{"formula": "gas-phase oxidative addition MoHCp(CO)2 + HI → MoH2CpI(CO)2", "xc": "ωB97X-D3(BJ)", "product I-H distance for the bond that was broken [angstrom]": 2.82, "product Mayer bond order for the broken iodine–hydrogen bond": 0.00, "r_Mo–I (new bond, product geometry) [angstrom]": 2.77, "Mayer bond order between the newly bonded Mo and I atoms in the product": 0.97, "r_Mo–H (new bond, product geometry) [angstrom]": 1.69, "Mayer bond order between the newly bonded Mo and H atoms in the product": 0.73}